First-principles data

Q: What does HSE06 ΔSCF on r2SCAN geometries give for the F_N-Al_Ga complex in wurtzite gallium nitride (charge +2, atom: N with 1 Al at 1.85 Å and 3 Ga at 1.96 to 1.98 Å, 1.8 Å from the defect) (remark: such values missed their lab check)?
A: The binding-energy shift of the N 1s photoemission peak from its position in the defect-free material is 0.74 eV.

Q: What does r2SCAN with semicore states give for an O atom (bonded to 1 In and 3 Zn at 1.94 to 2.24 Å) in amorphous In-Zn mixed oxide with a molar In-to-Zn ratio of 1:3 (no defects, quench #3) (remark: such values missed their lab check; a learned potential made the glass)?
A: The ¹⁷O QCC (C_Q) is -1.67 MHz.

Q: What does r2SCAN+rVV10 give for the reaction [C5H7O2]* + Ru(dmbd)(CO)3 → [C5H7O2]Ru(dmbd)(CO)2* + CO (Ru(dmbd)(CO)3 = tricarbonyl(2,3-dimethylbutadiene)ruthenium) at a full inhibitor layer of acetylacetone (enol) (bound by Hacac + NH2* → C5H7O2* + NH3; 3.4 per nm²) on amorphous Si3N4 film surface with NH2 and NH site densities of 4.3 and 4.3 nm⁻², respectively (surface cell area 1.16 nm²) (remark: not checked against measurements; its edge-sharing tetrahedra may be unusually reactive; one patch of a glass that a learned potential made; the slab has a lower form)?
A: The ΔEr for forming the adsorbed products from the non-interacting reactants is 0.53 eV and the energy of the separated products relative to the separated reactants is 0.76 eV.

Q: What does HSE06 on r2SCAN+rVV10 geometries give for Ce:ZrO2 in the antipolar Pbca phase, 6.25 cation% Ce (coherent with the (001) plane of the polar phase at 0% biaxial strain, in its own most stable orientation, one SQS supercell (Zr30Ce2O64)) (remark: not checked against measurements)?
A: The calculated band gap (counting any defect levels) is 4.1 eV.

Q: What does r2SCAN with HSE06 band edges give for Br_O in α-gallium(III) oxide (space group No. 167) (under the most favourable growth conditions for the dopant, Δμ_Br = -1.25 eV and Δμ_O = -3.34 eV relative to the elemental phases) (remark: not converged with the cell's size; not checked against measurements)?
A: The E_f(q = +1, EF = E_VBM) is 0.86 eV and the formation energy ΔEf with the Fermi level at the center of the bandgap is 3.18 eV.

Task: estimate the r2SCAN + a Boltzmann size-effect model result for B19 IrMo (monocrystalline with (011) top facet, current flow in the plane of that facet and normal to [100], zero surface specularity) (remark: not checked against measurements; its bulk resistivity comes from a calculation that missed its lab check; the phonons aren't converged).
Answer: thin-film resistivity at 295 K and 5 nm thickness 18.6 uOhm cm, thin-film resistivity at 295 K and 10 nm thickness 15.1 uOhm cm and thin-film resistivity at 295 K and 20 nm thickness 13.1 uOhm cm

Task: estimate the r2SCAN result for Ca substituting for Ru at the I1 intrinsic stacking fault on (0001) in hexagonal ruthenium (Ru) (space group No. 194) (remark: this method missed its lab check; the reference site may not be converged).
Answer: Δγ per 1% of sites (dilute random solution estimate) -29.6 mJ/m²

Q: What does transition-state theory on HSE06-D3(BJ)//r2SCAN+rVV10 give for the reaction O-H* + Hf(NEtMe)4 → O-Hf(NEtMe)3* + HNEtMe (Hf(NEtMe)4 = tetrakis(ethylmethylamido)hafnium) at a full inhibitor layer of trimethoxy(propyl)silane (bound by Si(nPr)(OMe)3 + H* → SiC5H13O2* + CH4O; 2.8 per nm²), less one molecule per cell, on amorphous SiO2 with 4.1×10¹⁴ OH/cm² (supercell area 1.45 nm², p_gas = 10 Pa) (remark: not checked against measurements; crowded by its periodic images; from a constrained structure, not a true saddle; one patch of a glass that a learned potential made; the slab has a lower form; with estimated vibrations)?
A: The activation energy for reaction out of the adsorbed state from the Arrhenius equation at 250 °C is 0.28 eV and the common logarithm of the forward reaction rate coefficient (per second, from the adsorbed state) at 250 °C is 6.1.

Task: estimate the r2SCAN result for an In atom (bonded to 6 O; 2.84 Å from the defect) at interstitial H (charge -1; as H on metal; nearest metals In at 1.9 Å, In at 1.9 Å, In at 2.8 Å, In at 3.0 Å and In at 3.3 Å) in amorphous In-Ga mixed oxide with a molar In-to-Ga ratio of 2:1 (remark: not checked against measurements; a learned potential made the glass; usually not the lowest form at this charge; includes a lasting rearrangement of the glass; without the cell's charged background, about 0.2 eV higher per unit of positive charge; with the core hole its sign may differ).
Answer: initial-state chemical shift of the In 1s binding energy from its mean in the defect-free film 0.29 eV and defect-induced initial-state shift in the In 1s binding energy of the same atom 0.07 eV

Q: What does rev-vdW-DF2 give for the band of the symmetric C-H stretch of CH3 bonded to Si (2 modes per cell) at the reacting site after the step O-H* + SiMe2(NMe2)2 → O-SiMe2(NMe2)* + HNMe2 on hydroxylated (0001) surface of α-Al2O3 at a bridging OH coverage of 15.3 nm⁻² (1.4 nm² surface cell) (remark: the product may have lower forms)?
A: The average interatomic distance in the bonds that stretch is 1.104 Å.

Q: What does PBEsol give for interstitial Sb in wurtzite AlN (space group P63mc) (in the lowest form on its migration path) (remark: depends on the cell's size; a rival form or path lies close; not checked against measurements)?
A: The charge-state -1 relaxation volume, Fermi level pinned to the valence band edge is 28.4 Å³ and the defect relaxation volume in charge state -1 at EF = E_CBM is 21.8 Å³.

Q: What does ωB97M-V//ωB97X-D3(BJ) give for the gas-phase dissociation InH3(OMe2)⁻ (in loosely held pieces) → InH2(OMe2)⁻ (as loosely held pieces) + H (remark: not checked against measurements)?
A: The D(0 K) is 2.19 eV.

Q: What does r2SCAN+rVV10 give for erbium-doped tetragonal Hf0.5Zr0.5O2 (space group P42/nmc) with Er on 6.25% of its cation sites and compensating vacancies on 1.56% of its O sites (coherent with the (001) plane of the polar phase at +2% biaxial strain, in its own most stable orientation, one SQS supercell (Hf15Zr15Er2O63)) (remark: the tetragonal cell is distorted, and is tetragonal only on average)?
A: The effective coordination number of O is 3.3 and the mean bond distance of O to its bonded neighbours is 2.130 Å.

Q: What does HSE06-D3(BJ)//r2SCAN+rVV10 give for the reaction O-H* + MoCp2H2 → O-MoH2(C5H5)* + CpH (MoCp2H2 = bis(cyclopentadienyl)dihydridomolybdenum) on hydroxylated m-ZrO2(-111) with 4.5 bridging OH/nm² (surface cell area 1.33 nm²) (remark: r2SCAN+rVV10 missed its lab check on barriers)?
A: The apparent barrier (transition state vs. separated reactants) is 0.36 eV.

Task: estimate the r2SCAN with a full core hole result for an O atom (of a hydroxyl; neighbours Zn at 1.98 Å (which has 4 O), Zn at 1.99 Å (5 O), In at 2.13 Å (5 O); H at 1.030 Å; 1.03 Å from the defect) at interstitial H (charge +1; as a hydroxyl; nearest metals Zn at 2.4 Å, Zn at 2.5 Å, Zn at 2.6 Å, Ga at 2.6 Å and In at 2.6 Å) in amorphous InGaZnO4 (cooled at 270 K/ps) (1 eV broadening, energy scale calibrated to ZnO's measured peak) (remark: not checked against measurements; a learned potential made the glass).
Answer: absolute height of the 1st of 2 peaks in the oxygen K-edge absorption spectrum 1.49 Mb and O K-edge XANES peak height (absolute cross section, 2nd of 2 peaks) 0.34 Mb

Task: estimate the r2SCAN+rVV10//rev-vdW-DF2 result for D011 nickel trialuminide.
Answer: enthalpy of formation at 298 K (harmonic approximation) -0.403 eV/atom